Within r2SCAN+rVV10, BiSbTe2 (P3m1) is found to have a calculated bandgap energy of 0.0 eV.
FeCoB2 (I-4m2, tetragonal) was studied in PBEsol, where its ΔE_f equals -0.4 eV per atom.
Within r2SCAN, MgZn3O4 (P3m1, trigonal) (-1.5% biaxial strain in the (0001) plane) is found to have an orientationally averaged effective hole mass (harmonic average) of 0.901 m_0.
Li4SrSe2I2 (P4/mmm, tetragonal) was studied in RPBE, where its electron effective mass equals 0.55 m_0.
InAl4P5 (R3m, rhombohedral) (-2% uniaxial strain along [0001]) was studied in PBE (remark: without LO-TO splitting), where its ω_max(Γ) equals 467 1/cm.
Within r2SCAN, Mg2CdZnO4 (Pm) is found to have a ΔE_f of -2.1 eV per atom.
Within PET-OMat-S (machine-learned potential), Nb2W2Mo (I4/mmm, tetragonal) (+3% biaxial strain in the (001) plane) is found to have an average volume per atom of 17 Å³/atom.
Within PBEsol, cubic perovskite KMnF3 (Pm-3m, cubic) (-1% biaxial strain in the (001) plane) is found to have a largest local spin magnetic moment μ_spin of 4.360 Bohr magnetons, a strain-induced change in total energy of 1.558 meV atom⁻¹ and an avg. in-plane stress (+ = tension) of -1.454 GPa. Experimentally, unstrained KMnF3 (perovskite, Pm-3m) has an ordered moment of 5 μB (for Mn).